First-principles data

a-InGaZnO₄ at a low density of 4.75 g/cm³, O atom (bonded to 2 In and 1 Ga; 2.83 Å from the defect) at an O vacancy holding one H (charge +1; as H on metal; the missing O was bonded to 2 Ga and 1 Zn; nearest metals Ga at 1.7 Å, Ga at 1.9 Å, Zn at 2.3 Å, Ga at 3.6 Å and In at 3.8 Å) by LAK on r²SCAN geometries (remark: such values missed their lab check; a learned potential made the glass) -> C_Q (e²qQ/h) of ¹⁷O 4.85 MHz